Computed values

formula; space group; case; method; remark; result; observed
SnIr; #63; -; HSE06 hybrid DFT; -; calculated bandgap 0.00 eV; -
RuCuNiPt; #47; -; r2SCAN meta-GGA; -; cell volume per atom 12.8 A^3/atom; -
SnAl2ZnP4; #121; -; PET-OMAD-S (machine-learned potential); without LO-TO splitting; ω_max(Γ) 420 cm-1; -
RhZr2P; #38; -; r2SCAN meta-GGA; -; cell volume per atom 17.7 A^3/atom; -
Rh; #194; (0001) biaxial strain, ε = +1%; HSE06 hybrid DFT; -; calculated bandgap 0.00 eV; unstrained Rh (Fm-3m): band gap 0 eV (a metal, no gap)
VGaFe2; #225; -2.25% (001) biaxial strain, out-of-plane dimension fixed; r2SCAN meta-GGA; -; lowest optical-branch frequency at the BZ center (negative for an imaginary mode) 243.9 cm-1; -
GaCuRhCa2; #44; pressurized to 1 GPa; HISS; -; density of states within about 0.2 eV of the Fermi energy 0.352 states/eV per atom; -
Be3CdTe4; #160; -; DFT (PBEsol); -; cell volume per atom 24.8 A^3/atom; -
AgCu2B; #160; -; PET-OMat-S (machine-learned potential); -; "Voigt–Reuss–Hill shear modulus 21.49 GPa; polycrystalline Young's modulus (Hill) 60.77 GPa; C11 133.9 GPa; C12 105.2 GPa; C13 104.9 GPa; C33 171.6 GPa"; -
ZrSi2CGe2; Imm2; -1.5% biaxial strain in the (100) plane; PET-OMat-S (machine-learned potential); without LO-TO splitting; ω_max(Γ) 702 cm-1; -
Zn2Cd2SeS3; #5; -; r2SCAN meta-GGA; -; formation enthalpy -0.87 eV per atom; -
AlW; #141; -; HSE06 hybrid DFT; doubtful: it includes the strain energy of another functional's geometry; formation enthalpy -0.04 eV per atom; -
AgPtW; #129; -; EAM (force field); -; "C44 45.16 GPa; VRH Poisson's ratio 0.381; v_L (polycrystal) 3.157 km/s; S-wave velocity of the polycrystalline material 1.384 km/s; Debye temperature derived from elastic moduli 183.3 K"; -
AlNaPH; #186; -; HSE06 hybrid DFT; -; formation enthalpy -0.55 eV per atom; -
Si2STeSe2; #8; -; rVV10; -; formation enthalpy -0.32 eV per atom; -
Al2CuNi; #160; -; HSE06 hybrid DFT; -; density of states within about 0.2 eV of the Fermi energy 0.260 states/eV per atom; -
SnIn; #2; -; WC; -; cell volume per atom 26.8 A^3/atom; -
Sn2SrBaS6; #38; -; r2SCAN meta-GGA; -; m_h* (harmonic average over directions) 0.593 m₀; -
K2TiO3; Imm2; -; DFT (PBEsol); -; calculated bandgap 3.33 eV; -
CdCa3O4; #47; -; vdW-DF2; -; cell volume per atom 14.6 A^3/atom; -
Mn2YSi2; #139; -; PET-OMat-S (machine-learned potential); -; formation enthalpy -0.66 eV per atom; -
BaSrAgBi; F-43m; +3% biaxial strain in the (111) plane; r2SCAN meta-GGA; without LO-TO splitting; ω_max(Γ) 100 cm-1; -
GaAl4As3Bi2; #160; in the unit cell of GaAl4As3Sb2; r2SCAN meta-GGA; -; calculated min. direct gap 0.240 eV; -
Al2Ga3P5; #44; -; r2SCAN meta-GGA; -; "ρ 3.405 g/cm3; average nearest-neighbor distance 2.363 Å; lattice parameter along the a axis 3.865 Å; lattice parameter b 19.31 Å; c 5.461 Å; average P-site bond length (4 nearest neighbors) 2.366 Å"; -